Calculated properties

[PBEsol] Ir4Pt2CoNiSi8 in Cm: mean distance from Ni to its 10 nearest neighbours = 2.596 Å, mean distance from Co to its 10 nearest neighbours = 2.575 Å
[PBEsol] Ni2Pd2GeSi3 in Pm: mean distance from Ni to its 10 nearest neighbours = 2.577 Å, mean distance from Pd to its 10 nearest neighbours = 2.592 Å
[PBE] Ni₃Pt₅GeSi₇ in Pm, No. 6: mean distance from Ni to its 10 nearest neighbours = 2.608 Å, mean distance from Pt to its 10 nearest neighbours = 2.654 Å
[PBE] AlNi in C2/m, No. 12: mean distance from Ni to its 10 nearest neighbours = 2.515 Å